Simulation summary

formula & symmetry & theory & magnitude of d$_{33}$ along [001] [pC/N] \\
\hline
half-Heusler VRuSb & F-43m & r2SCAN, for one domain at 0 K & 0.0 \\